First-principles data

Q: What does r²SCAN+rVV10 give for one Sb atom on free-standing graphene with a Stone-Wales defect (where it lands)?
A: The q_Bader(Sb) is 0.48 e, the atomic moment of antimony by Hirshfeld analysis is 0.91 μB, the net spin moment is 1 μB and the minimum Sb–C distance is 2.27 angstrom.

Q: What does DFT-r2SCAN give for an interstitial Sb atom in porous organosilicate glass (SiCOH) with two methyls per three Si atoms (charge 0, mean over cells) (remark: the glass is a bond-switching model)?
A: The Bader net charge qB of Sb at the initial site of the migration path is 0.46 e, the total magnetization at the starting point of the migration path is 1 μB, the first-neighbor distance of Sb at the starting point of the migration path is 2.02 angstrom and the host strain energy at the start of the migration path is 4.41 eV.